Calculated properties

WMoS2Se2 (P3m1), -2% biaxial strain in the (0001) plane by GFN1-xTB (tight binding) → frequency of the lowest Γ-point optical mode (negative values denote imaginary frequencies) 15.46 cm^-1
Pt3Ni3Ge2Si (Pm, #6) by DFT-PBEsol → ΔEf -0.46 eV atom⁻¹
GeSiN2O (P2_1, #4), under biaxial strain of +1.5% in the (100) plane by GW (G0W0@PBE) → computed band gap 5.49 eV
SnSiO4 (P2_1, #4), ε_[010] = +4.5%, uniaxial by HSE06@PBE → computed minimum vertical band gap 4.314 eV
γ-CuI by PBE+D2 → ΔEf -0.31 eV atom⁻¹; vs observed: formation enthalpy = -67.8 kJ/mol (298.15 K)
scandium gallium aluminum nitride (Sc3Ga2Al3N8) (Cm, #8) by DFT (LDA) → computed band gap 1.41 eV
cesium potassium fluoride (CsKF2) (P4/mmm, #123) by HSE06@PBE → computed minimum vertical band gap 7.074 eV
CaMnF2I2 (R-3m, #166), with the lattice vectors of CaHgF2I2 by DFT-PBE → magnetic moment 0.83 μB/atom